Simulation summary

Cr1 Hf2 N3 [P3̄m1], zirconium dopant on a hafnium site, doped with 25% zirconium
functional: LDA
electronic density of states near the Fermi level (within about 0.4 eV): 0.357 states/eV per atom
spin polarization near EF: -5.71 %
total spin magnetic moment of the cell: 3.718 μB
maximum spin magnetic moment on a single atom: 1.897 μB

C1 Hf1 N3 Ti3 [R3m], neutral nitrogen monovacancy (site 3 of 3), 32-atom supercell
functional: PBE
electronic density of states near the Fermi level (within about 0.4 eV): 0.377 states/eV per atom